Computed values

1. bare, unpassivated (-111) surface of the monoclinic polymorph of HfO2, F atom (bonded to 2 Hf of the surface) of reacted NF3 (split into NO (with O from the slab, with no bond to the surface) and 3 × F (on Hf)), coverage 0.76 per nm²: PBEsol ΔSCF on r2SCAN+rVV10 geometries (remark: not checked against measurements; other products may be lower) ΔBE(F 1s) vs. F bonded to N in NF3(g) -4.38 eV
2. bare Co(0001), F atom (in F5Mo; bonded to Mo) of the adsorbed product of the step MoF6 → MoF5* + F*, coverage 1.19 per nm²: RPBE ΔSCF on r2SCAN+rVV10 geometries (remark: not checked against measurements; the product may have lower forms) F 1s XPS chemical shift referenced to F bonded to Mo in the free MoF6 molecule after addition of the adsorbate-free surface's work function -4.80 eV
3. a-Si3N4 surface at coverages of 4.3 nm⁻² for NH2 and 4.3 nm⁻² for NH, F atom (bonded to B; one of 3 alike) of intact adsorbed BF3, coverage 0.86 per nm²: HSE06 ΔSCF on r2SCAN+rVV10 geometries (remark: not checked against measurements; one small patch, and a learned potential made the glass; the surface is metastable, as it has a lower form) ΔBE(F 1s) vs. F bonded to B in BF3(g) -4.77 eV
4. bare Ru(0001), F atom (bonded to C, and to Ru of the surface) of intact adsorbed CH3F, coverage 0.99 per nm²: PBEsol ΔSCF on r2SCAN+rVV10 geometries (remark: not checked against measurements) F 1s XPS chemical shift referenced to F bonded to C in the free CH3F molecule after addition of the adsorbate-free surface's work function -1.53 eV